First-principles data

We ran DFT-LDA on Ni2Cu (space group No. 139) and found that its density of states N(E) averaged over approximately EF ± 0.2 eV is 1.859 states/eV per atom, its ⟨vF⟩ is 1.851 10⁵ m/s, its spin polarization near EF is -50.84 % and its largest local magnetic moment (spin contribution) is 0.354 μ_B.
We ran DFT (PBEsol) on CoAl2 (space group No. 164) and found that its B0 is 125 GPa.
When Ti5Ge3 (space group No. 193) (+1.5% [0001] uniaxial strain) is calculated with SevenNet-0 (machine-learned potential), the E(ε) − E(0) is 1.600 meV atom⁻¹ and the stress along the uniaxial loading direction (positive for tension) is 2.072 GPa.
When Ni4In7Sb (space group No. 160) (+2.4% isotropic strain within the (0001) plane) is calculated with DFT (PBE), the out-of-plane strain normal to (0001) is -2.257 %.
When an isolated sheet of mercury diiodide is calculated with HSE06 hybrid DFT, the EA is 4.8 eV.
When CoAuTl2Al2 (space group No. 166) is calculated with MACE-MPA-0 (machine-learned potential), the elastic stiffness c44 is 17.92 GPa.
In the lab, In2Se3 (R-3m) shows a = 4.025, c = 28.762 Å (α (rhombohedral, R)). In the lab, In2Se3 (P63/mmc) shows a density of 5.67 g/cm³. When 3R β-indium sesquiselenide is calculated with PBE+D3(BJ), the volumetric mass density is 6.215 g/cc, the average nearest-neighbor distance is 2.720 Å, the cell length a is 3.977 Å, the lattice parameter c is 27.30 Å and the average nearest-neighbor distance at the 6-coordinate In site is 2.805 Å.
When Mg3CuO4 (space group No. 12) is calculated with DFT (PBE), the average nearest-neighbor distance at the 6-coordinate Cu site is 2.170 Å.
We ran DFT (PBE) on MgZn3Se4 (space group No. 221) and found that its volume is 20 A^3/atom.
We ran rigid-ion Morse (force field) on Sn3SiO8 (space group R-3) (+2% uniaxial strain along [11-20]) and found that its volume is 10 A^3/atom.
We ran r2SCAN meta-GGA on SnGeO4 (space group P2/c) (-3.6% biaxial strain in the (100) plane, other dimensions held) and found that its lowest zone-centre optic mode frequency (negative when imaginary) is 163.3 cm^-1, its mean clamped-ion dielectric constant is 3.951 and its static refractive index n(0) averaged over directions is 1.988.
We ran DFT (PBE) on ZrTi3NbN5 (space group No. 107) (-1.5% isotropic strain within the (001) plane) and found that its out-of-plane strain normal to (001) is 0.763 %.